formula & symmetry & method & result \\
\hline
Pt4GeSi3 & Pm, no. 6 & LAK & density of states within about 0.2 eV of the Fermi level 0.228 states/eV per atom \\
Ni2CoFeB4 & Pm, no. 6 & DFT (PBE) & formation energy -0.34 eV/atom \\